Calculated properties

- monoclinic hafnia (P2$_{1}$/c), N interstitial ($\mathrm{N_{i}}$), net spin 0 μB at charge +1 and 1 μB at charge 0, in a metastable form at charge 0: HISS (remark: depends on the cell's size; the carrier changes its orbital on the way; from an extrapolated curve; such barriers missed their lab check, and real ones can be far lower) classical barrier for electron capture at charge state +1 (configuration-coordinate diagram) 0.11 eV, activation barrier for capture of an electron at charge +1, Marcus model 0.13 eV